Simulation summary

MS-B86bl gives WMo7 (R-3m) a density of states within about 0.4 eV of the Fermi energy of 0.632 states/eV per atom.
r2SCAN+SOC predicts that substitutional S on the Cl site (S_Cl) in Rb₂NbCl₆ (#225) (substituted fraction x = 1/24) has a density of states within about 0.4 eV of the Fermi energy of 0.676 states/eV per atom.
DFT (LDA) predicts that a neutral O self-interstitial (Oᵢ) in Zr₈C₄O (#115) (26 atoms/cell) has a density of states within about 0.4 eV of the Fermi energy of 0.515 states/eV per atom.
N12 gives Ti₅GaSb₂ (#140) a density of states within about 0.4 eV of the Fermi energy of 0.998 states/eV per atom.
DFT-PBEsol gives Pt₂SnBi (#187) a density of states within about 0.4 eV of the Fermi energy of 0.428 states/eV per atom.
DFT-HSE06 gives Ca2NiSn2 (C2/m) a density of states within about 0.4 eV of the Fermi energy of 0.403 states/eV per atom.
OFR2 predicts that substitutional Al on the Cr site (Al_Cr) in BaCrS₃ (#194) (substituted fraction x = 1/6) has a density of states within about 0.4 eV of the Fermi energy of 0.520 states/eV per atom, a DOS spin polarization near EF of 51.08 % and a highest spin moment of any atom of 2.063 μ_B.
DFT-r2SCAN gives a neutral vacant Pd site (Va_Pd) in Ti₅Ru₄Pd (#123) (40 atoms/cell) a density of states within about 0.4 eV of the Fermi energy of 0.510 states/eV per atom.